{"formula": "F₆FrNiTl", "sg": "Imma, No. 74", "xc": "r²SCAN+U", "heat of formation [eV atom⁻¹]": -2.37}